First-principles data

polar orthorhombic (Pca21) HfO2 with Sc on 12.5% of the cation sites and Mo on 6.25% of the cation sites, stress-free, one quasi-random Hf26Sc4Mo2O64 cell, single domain, axis 1 the long one and 3 along the polarization as counted from fluorite
functional: LDA
remark: not checked against measurements
C44: 89 GPa
C55: 88 GPa
C66: 127 GPa

Hf0.5Zr0.5O2 in the polar orthorhombic Pca2_1 structure with Mg replacing 3.12% of the cations and O vacancies on 1.56% (compensating) and 1.56% (uncompensated) of the O sites, cell and ions relaxed to zero stress, single Zr16Hf15MgO62 SQS cell, single-domain state, 1 along the long axis, 3 along P measured from the fluorite phase
functional: r2SCAN+rVV10
remark: not checked against measurements
C44: 81 GPa
C55: 82 GPa
C66: 121 GPa

polar orthorhombic (Pca21) HfO2 with Y on 6.25% of the cation sites and H on 3.12% of the anion sites, cell and ions relaxed to zero stress, single Hf30Y2O62H2 SQS cell, single-domain state, 1 along the long axis, 3 along P measured from the fluorite phase
functional: r2SCAN+rVV10
remark: not checked against measurements
C44: 95 GPa
C55: 92 GPa
C66: 131 GPa

polar o-ZrO2 co-doped on the cation sublattice with Y (6.25%) and Mo (3.12%), cell and ions relaxed to zero stress, single Zr29Y2MoO64 SQS cell, single-domain state, 1 along the long axis, 3 along P measured from the fluorite phase
functional: r²SCAN
remark: not checked against measurements
C44: 81 GPa
C55: 71 GPa
C66: 111 GPa